Computed values

When GdOH in R-3m (-1.5% biaxial strain in the (0001) plane) is calculated with HSE06, the electron band mass is 0.68 m0. When BaLaNO in R3m (-2.4% biaxial strain in the (0001) plane) is calculated with PBEsol+D3(BJ), the electron band mass is 0.61 m0. When ordered IrSbTe0.25S0.75 in R3 is calculated with LDA, the electron band mass is 0.57 m0. We ran PBEsol on ordered Hg0.4Mg0.6S0.8Se0.2 in R3m (+3% shear strain between [11-20] and [0001]) and found that its electron band mass is 0.10 m0.